Calculated properties

We ran r²SCAN+rVV10 on Sn_4/GaAs(110) (clean surface) (no reaction with the surface) (remark: this method missed its lab check; the flat form isn't level) and found that its relative energy of the upright or heaped isomer with respect to the flat-lying isomer is 0.10 eV.
We ran r²SCAN molecular dynamics on one impact of a neutral 15 eV Ar atom on rearranged form of amorphous Al2O3 with F (incident along the normal, aimed at a point 0.1 Å from the highest Al atom, on a line that passes 0.84 Å from F 1.3 Å above the top and 0.10 Å from Al at the top, slab at 0 K) (remark: not checked against measurements; one trajectory, not a mean; a learned potential made the glass) and found that its kinetic energy of the scattered Ar is 0.84 eV, its fraction of incident energy retained by the reflected Ar is 5.6 %, its final polar angle of the scattered Ar atom relative to the surface normal is 40 ° and its angle between the incident and final velocities of the scattered Ar is 140 °.